r2SCAN+rVV10 gives CuAl2 (copper dialuminide) (space group P21/m) a near-Fermi-level density of states (DOS, window half-width ≈ 0.2 eV) of 0.272 states/eV per atom, a direction-averaged Drude plasma frequency of 7.670 eV and a ⟨ρλ⟩ (orientational average) of 9.366 10⁻¹⁶ Ω m².
rev-vdW-DF2 predicts that TiSnPtSe6 (space group P3m1) (+3.6% biaxial strain in the (0001) plane, other dimensions held) has a near-Fermi-level density of states (DOS, window half-width ≈ 0.2 eV) of 0.308 states/eV per atom, an elastic strain energy of 27.59 meV per atom and an average in-plane stress (tensile positive) of 4.761 GPa.
rev-vdW-DF2 gives Co1 Ga2 (space group P4/mmm) a near-Fermi-level density of states (DOS, window half-width ≈ 0.2 eV) of 0.555 states/eV per atom, an average Fermi velocity of 5.230 10⁵ m/s, a Hill shear modulus of 65.84 GPa, an E_VRH of 168.0 GPa, an elastic modulus C11 of 241.2 GPa and an elastic modulus C12 of 28.94 GPa.
r2SCAN meta-GGA gives L12 Pt3In (space group Pm-3m) a near-Fermi-level density of states (DOS, window half-width ≈ 0.2 eV) of 0.732 states/eV per atom, an average Fermi velocity of 4.147 10⁵ m/s, a direction-averaged Drude plasma frequency of 5.014 eV and a ⟨ρλ⟩ (orientational average) of 9.643 10⁻¹⁶ Ω m².
HSE06 hybrid DFT predicts that N3 Ta1 W2 (space group Cm) has a near-Fermi-level density of states (DOS, window half-width ≈ 0.2 eV) of 0.373 states/eV per atom.
r2SCAN+rVV10 predicts that AuNi2Zn (space group I-4m2) has a near-Fermi-level density of states (DOS, window half-width ≈ 0.2 eV) of 1.032 states/eV per atom and an average Fermi velocity of 2.470 10⁵ m/s.
DFT (PBEsol) predicts that PtNi5 (space group P-6m2) (+0.75% biaxial strain in the (0001) plane) has a near-Fermi-level density of states (DOS, window half-width ≈ 0.2 eV) of 1.996 states/eV per atom, a spin polarization around the Fermi energy of -81.50 %, a maximum local spin moment of 0.736 μ_B, an elastic strain energy of 1.408 meV per atom and an average in-plane stress (tensile positive) of 2.897 GPa.
TM gives Ni5SbTe2 (space group I4/mmm) (at 2 GPa) a near-Fermi-level density of states (DOS, window half-width ≈ 0.2 eV) of 0.690 states/eV per atom.
DFT-LDA gives Nb5Mo3 (space group P4/mmm) (-2% biaxial strain in the (100) plane) a near-Fermi-level density of states (DOS, window half-width ≈ 0.2 eV) of 0.739 states/eV per atom.
DFT (PBEsol) predicts that B1 C1 In2 Ni4 Rh2 (space group I4/mmm) has a near-Fermi-level density of states (DOS, window half-width ≈ 0.2 eV) of 0.688 states/eV per atom.
HSE06 hybrid DFT gives Co1 Pd3 (space group Pm-3m) a near-Fermi-level density of states (DOS, window half-width ≈ 0.2 eV) of 0.526 states/eV per atom, a spin polarization around the Fermi energy of -63.39 % and a maximum local spin moment of 2.625 μ_B. As measured, Co1 Pd3 (phase not stated) has an ordered moment of 1.92 μB (for Co, neutron diffraction).
r2SCAN+rVV10 gives RhAl5 (space group P-62m) a near-Fermi-level density of states (DOS, window half-width ≈ 0.2 eV) of 0.532 states/eV per atom.
DFT-LDA predicts that ordered GeS0.5SeTe0.5 (space group P3m1) has a near-Fermi-level density of states (DOS, window half-width ≈ 0.2 eV) of 0.435 states/eV per atom.
HSE06 hybrid DFT predicts that Sr3AlO (space group Pm-3m) has a near-Fermi-level density of states (DOS, window half-width ≈ 0.2 eV) of 0.749 states/eV per atom, an elastic modulus C11 of 32.87 GPa, an elastic modulus C12 of 46.93 GPa and an elastic modulus C44 of 36.36 GPa.
LDA (VWN)+SOC predicts that Ag1 Au2 (space group I4/mmm) (on the lattice of Au2In) has a near-Fermi-level density of states (DOS, window half-width ≈ 0.2 eV) of 0.286 states/eV per atom and an average Fermi velocity of 11.45 10⁵ m/s.
r2SCAN+rVV10 predicts that Au7 Fe1 (space group Fm-3m) (remark: not the ground state) has a near-Fermi-level density of states (DOS, window half-width ≈ 0.2 eV) of 0.854 states/eV per atom, a spin polarization around the Fermi energy of -66.67 % and a maximum local spin moment of 3.329 μ_B.